DFT results

Q: What does r2SCAN meta-GGA give for GaV3Ta2 (R-3m, rhombohedral)?
A: The DOS at E_F with SOC is 1.01 per eV per atom.

Task: estimate the r²SCAN+rVV10 result for InSrCs2Sb2 (Ibam, orthorhombic).
Answer: DOS at E_F with SOC 0.28 per eV per atom

Q: What does r2SCAN meta-GGA give for AuVNb2N (P4/mmm, tetragonal)?
A: The DOS at E_F with SOC is 0.83 per eV per atom.

Q: What does r2SCAN meta-GGA give for ZnIrZr2 (Amm2, orthorhombic)?
A: The DOS at E_F with SOC is 0.61 per eV per atom and the cohesive energy per atom with spin-orbit coupling (SOC) is 5.39 eV/atom.